Simulation summary

Calculations on Co in Fm-3m with RPBE yield a bulk elastic modulus of 191 GPa. When it is measured, the bulk modulus is 187 GPa (fcc).

With MEAM (force field), we obtain for Fe3Ni5 in #25 a bulk elastic modulus of 178 GPa.